We ran PBE on SnSi3 [P3m1] (on the lattice of GeSi3) and found that its lowest q = 0 optical phonon frequency ν_opt (minus sign if imaginary) is 35.99 1/cm.

When a nanosheet of PtTe2 (platinum ditelluride) is calculated with PBE, the lowest q = 0 optical phonon frequency ν_opt (minus sign if imaginary) is 125.4 1/cm.

When rhombohedral Sb2CoFeO6 [R3] is calculated with PET-OMat-S (machine-learned potential), the lowest q = 0 optical phonon frequency ν_opt (minus sign if imaginary) is 80.72 1/cm.

When cubic La2MnCoO6 is calculated with PET-OMat-S (machine-learned potential), the lowest q = 0 optical phonon frequency ν_opt (minus sign if imaginary) is -207.2 1/cm.

We ran PBEsol+D3(BJ) on rhombohedral AlBPSb [R3m] (constrained to the GaBPSb lattice) and found that its lowest q = 0 optical phonon frequency ν_opt (minus sign if imaginary) is 89.29 1/cm.

When hexagonal YSc [P-6m2] (+1.2% (0001) biaxial strain) is calculated with PBEsol, the lowest q = 0 optical phonon frequency ν_opt (minus sign if imaginary) is 116.3 1/cm.

When orthorhombic Pb3SnTi2O9 [Cmmm] is calculated with MACE-MPA-0+D3(BJ) (machine-learned potential), the lowest q = 0 optical phonon frequency ν_opt (minus sign if imaginary) is -152.7 1/cm.

When alpha-titanium [P6_3/mmc] (uniaxially strained by +2.25% along [0001]) is calculated with PBEsol, the lowest q = 0 optical phonon frequency ν_opt (minus sign if imaginary) is 123.8 1/cm.

When a nanosheet of TiSnSSe3 (uniaxial strain of +2% parallel to the shortest primitive vector) is calculated with PET-OMAD-S (machine-learned potential), the lowest q = 0 optical phonon frequency ν_opt (minus sign if imaginary) is 52.19 1/cm.

When trigonal Sn2SSe [P3m1] (constrained to the Pb2SSe lattice) is calculated with PBEsol, the lowest q = 0 optical phonon frequency ν_opt (minus sign if imaginary) is 36.63 1/cm.

We ran PBE on tetragonal CGeSi14 [P-42m] and found that its lowest q = 0 optical phonon frequency ν_opt (minus sign if imaginary) is 104.2 1/cm.

When α-molybdenum disilicide [I4/mmm] is calculated with PBEsol, the lowest q = 0 optical phonon frequency ν_opt (minus sign if imaginary) is 278.2 1/cm.

When open-framework silicon (Si24) is calculated with CHGNet 0.3.0 (machine-learned potential), the lowest q = 0 optical phonon frequency ν_opt (minus sign if imaginary) is 44.00 1/cm.

We ran PET-OMat-S (machine-learned potential) on hexagonal Ba2AgAuBi2 [P-6m2] (uniaxially strained by -3% along [0001]) and found that its lowest q = 0 optical phonon frequency ν_opt (minus sign if imaginary) is 11.60 1/cm.

We ran PBE on tetragonal AlTiTaO6 [P4_2nm] and found that its lowest q = 0 optical phonon frequency ν_opt (minus sign if imaginary) is -40.25 1/cm, its ⟨ε∞⟩ is 5.779 and its isotropically averaged refractive index n(λ → ∞) is 2.404.

When rocksalt scandium nitride (uniaxially strained by +1.2% along [110]) is calculated with PBEsol, the lowest q = 0 optical phonon frequency ν_opt (minus sign if imaginary) is 283.8 1/cm.

When BaSr2Hf3O9 [P4/mmm] is calculated with MACE-MPA-0+D3(BJ) (machine-learned potential), the lowest q = 0 optical phonon frequency ν_opt (minus sign if imaginary) is 19.57 1/cm.

When tetragonal TaNbIr2 [P4/mmm] (+0.8% (001) biaxial strain) is calculated with PBEsol, the lowest q = 0 optical phonon frequency ν_opt (minus sign if imaginary) is 89.87 1/cm.

We ran PBE+D3 on a nanosheet of GaSe (gallium selenide) (uniaxial strain of +1% parallel to the shortest primitive vector) and found that its lowest q = 0 optical phonon frequency ν_opt (minus sign if imaginary) is 54.50 1/cm.

We ran PET-OMat-S (machine-learned potential) on a nanosheet of ZnH2O2 and found that its lowest q = 0 optical phonon frequency ν_opt (minus sign if imaginary) is 202.5 1/cm.

We ran r2SCAN on cubic HgMnSi [F-43m] (remark: not the ground state) and found that its lowest q = 0 optical phonon frequency ν_opt (minus sign if imaginary) is 161.1 1/cm.

When monoclinic In2GaAl3N6 [Cm] is calculated with PET-MAD-S 1.6 (machine-learned potential), the lowest q = 0 optical phonon frequency ν_opt (minus sign if imaginary) is 99.01 1/cm.

We ran r2SCAN on tetragonal YCoGa5 [P4/mmm] and found that its lowest q = 0 optical phonon frequency ν_opt (minus sign if imaginary) is 87.73 1/cm.

When hexagonal B2NAs [P-6m2] is calculated with LDA, the lowest q = 0 optical phonon frequency ν_opt (minus sign if imaginary) is -260.5 1/cm.

When monoclinic Zn4Hg2SeSTe4 [C2] is calculated with Stillinger-Weber (force field), the lowest q = 0 optical phonon frequency ν_opt (minus sign if imaginary) is 50.72 1/cm.

We ran SevenNet-0 (machine-learned potential) on tetragonal perovskite barium titanate (-3% (100) biaxial strain) and found that its lowest q = 0 optical phonon frequency ν_opt (minus sign if imaginary) is -214.1 1/cm.

We ran revPBE+D3 on trigonal Sr2CaO3 [P-3m1] (+1.2% (0001) biaxial strain) and found that its lowest q = 0 optical phonon frequency ν_opt (minus sign if imaginary) is 99.45 1/cm.

When cubic NbV3C4 [Pm-3m] is calculated with PET-OMat-S (machine-learned potential), the lowest q = 0 optical phonon frequency ν_opt (minus sign if imaginary) is 200.1 1/cm.

When tetragonal LaAgBiSb [P4/nmm] is calculated with PBE, the lowest q = 0 optical phonon frequency ν_opt (minus sign if imaginary) is 41.79 1/cm.

We ran PBE+D3(BJ) on monoclinic MgCdCl4 [P2/m] and found that its lowest q = 0 optical phonon frequency ν_opt (minus sign if imaginary) is 64.66 1/cm, its ⟨ε∞⟩ is 3.179 and its isotropically averaged refractive index n(λ → ∞) is 1.783.

We ran WC on a nanosheet of NiO2 (nickel dioxide) (under an in-plane biaxial strain of -1.5%) and found that its lowest q = 0 optical phonon frequency ν_opt (minus sign if imaginary) is 496.0 1/cm.

When cubic LiCdF3 [Pm-3m] is calculated with PBE, the lowest q = 0 optical phonon frequency ν_opt (minus sign if imaginary) is -96.82 1/cm, the ⟨ε∞⟩ is 3.401, the isotropically averaged refractive index n(λ → ∞) is 1.844 and the optical birefringence (extraordinary minus ordinary) is 0.000.